Simulation summary

| Crystal | Symmetry | Functional | Result |
|---|---|---|---|
| orthorhombic Sc2ZrZn5 | Amm2, No. 38 | DFT (r2SCAN) | average Bader charge of Sc 1.42 e; average Bader charge of Zr 1.28 e; average Bader charge of Zn -0.82 e |
| SrMg16Al12 | R3m | DFT (r2SCAN) | average Bader charge of Sr 1.08 e; average Bader charge of Mg 1.33 e; average Bader charge of Al -1.87 e |
| Hf2ZrN4 | Cmcm | DFT (r2SCAN) | average Bader charge of Hf 2.40 e; average Bader charge of Zr 2.35 e; average Bader charge of N -1.79 e |
| tetragonal Sc2IrSi2 | P4/mbm, No. 127 | DFT (r2SCAN) | average Bader charge of Sc 1.53 e; average Bader charge of Ir -1.84 e; average Bader charge of Si -0.61 e |
| rhombohedral Ni6Ga8Si | R-3, No. 148 | DFT (r2SCAN) | average Bader charge of Ni -0.49 e; average Bader charge of Ga 0.32 e; average Bader charge of Si 0.38 e |
| cubic antiperovskite Ba3BiN | - | r2SCAN+rVV10 | average Bader charge of Ba 1.25 e; average Bader charge of Bi -1.86 e; average Bader charge of N -1.88 e |
| BaRh | Pnma | DFT (r2SCAN) | average Bader charge of Ba 1.11 e; average Bader charge of Rh -1.11 e |
| orthorhombic V2Ru3Ge | Cmmm, No. 65 | DFT (r2SCAN) | average Bader charge of V 1.14 e; average Bader charge of Ru -0.83 e; average Bader charge of Ge 0.22 e |
| LiYb2Fe2N3 | C2/c | DFT (r2SCAN) | average Bader charge of Li 0.84 e; average Bader charge of Yb 1.56 e; average Bader charge of Fe 0.50 e; average Bader charge of N -1.65 e |
| monoclinic Hf2ZrNiPd3As4 | Pm, No. 6 | DFT (r2SCAN) | average Bader charge of Hf 1.74 e; average Bader charge of Zr 1.66 e; average Bader charge of Ni -0.13 e; average Bader charge of Pd -0.52 e; average Bader charge of As -0.86 e |
| orthorhombic Zr3Zn5 | Amm2, No. 38 | DFT (r2SCAN) | average Bader charge of Zr 1.09 e; average Bader charge of Zn -0.66 e |
| monoclinic PdAg2Ga8 | C2/m, No. 12 | DFT (r2SCAN) | average Bader charge of Pd -0.87 e; average Bader charge of Ag -0.25 e; average Bader charge of Ga 0.17 e |
| orthorhombic NaAuThTe3 | Cmcm, No. 63 | r2SCAN+rVV10 | average Bader charge of Na 0.87 e; average Bader charge of Au -0.49 e; average Bader charge of Th 2.03 e; average Bader charge of Te -0.80 e |
| tetragonal Ca6Cu3N5 | P42mc, No. 105 | DFT (r2SCAN) | average Bader charge of Ca 1.43 e; average Bader charge of Cu 0.07 e; average Bader charge of N -1.76 e |
| NbCoRu2 | P4/mmm | DFT (r2SCAN) | average Bader charge of Nb 1.30 e; average Bader charge of Co -0.15 e; average Bader charge of Ru -0.58 e |
| monoclinic difluorobenzene (C6H4F2) | P21/c, No. 14 | r2SCAN+rVV10 | average Bader charge of C 0.16 e; average Bader charge of H 0.10 e; average Bader charge of F -0.69 e |
| hexagonal Y3RuIn3Si2 | P-62m, No. 189 | DFT (r2SCAN) | average Bader charge of Y 1.63 e; average Bader charge of Ru -1.38 e; average Bader charge of In -0.10 e; average Bader charge of Si -1.61 e |
| Hf5Rh3 | P4/mmm | DFT (r2SCAN) | average Bader charge of Hf 1.07 e; average Bader charge of Rh -1.62 e |
| hexagonal ZrOs2 | P63/mmc, No. 194 | DFT (r2SCAN) | average Bader charge of Zr 1.68 e; average Bader charge of Os -0.84 e |
| orthorhombic BaAgP | Cmcm, No. 63 | r2SCAN+rVV10 | average Bader charge of Ba 1.34 e; average Bader charge of Ag -0.13 e; average Bader charge of P -1.20 e |
| hexagonal Na5AgP2 | P63/mmc, No. 194 | DFT (r2SCAN) | average Bader charge of Na 0.80 e; average Bader charge of Ag -0.52 e; average Bader charge of P -1.74 e |
| monoclinic C15H9F3O2 | P21, No. 4 | r2SCAN+rVV10 | average Bader charge of C 0.23 e; average Bader charge of H 0.10 e; average Bader charge of O -1.18 e; average Bader charge of F -0.69 e |
| triclinic C8H24AsInSi2 | P-1, No. 2 | r2SCAN+rVV10 | average Bader charge of In 1.11 e; average Bader charge of Si 2.71 e; average Bader charge of C -0.70 e; average Bader charge of As -1.39 e; average Bader charge of H 0.02 e |
| monoclinic Ba2ScUS6 | P21/c, No. 14 | r2SCAN+rVV10 | average Bader charge of Ba 1.53 e; average Bader charge of Sc 1.88 e; average Bader charge of U 2.17 e; average Bader charge of S -1.18 e |